Calculated properties

Task: estimate the HSE06 hybrid DFT result for P substituting for In near the interface of Al<sub>2</sub>O<sub>3</sub> with In-terminated InP(001) (3.0 Å from interface 1 toward the InP bulk, top cation-terminated (001) InP/Al<sub>2</sub>O<sub>3</sub> boundary, bonds to 4 P) (remark: one site in one model; includes a wider rearrangement of the stack; not converged with the cell's size; this method missed its lab check).
Answer: (+2/0) charge transition level above the VBM of InP 0.56 eV, energy from the +2/0 defect transition level up to the InP CBM 0.76 eV, thermodynamic transition level ε(+2/0) relative to the valence band maximum of amorphous Al<sub>2</sub>O<sub>3</sub> 2.30 eV and E<sub>c</sub> − E(+2/0), amorphous Al<sub>2</sub>O<sub>3</sub> 3.13 eV

Task: estimate the HSE06 hybrid DFT result for an In vacancy near the interface of pseudomorphic In0.5Ga0.5As on InP(001) (8.1 Å into the In0.5Ga0.5As from interface 1, at a site bonded to 4 As) (remark: one site in one model; a metastable level; the defect moves or rebonds away from this site; this method missed its lab check).
Answer: (0/-1) charge transition level above the VBM of InP 0.75 eV and energy from the 0/-1 defect transition level up to the InP CBM 0.57 eV